crystal & space group & method & cell volume per atom [Å³ per atom] \\
\hline
InAlHf$_{2}$O$_{6}$ & P4/mmm, no. 123 & r2SCAN & 13.2 \\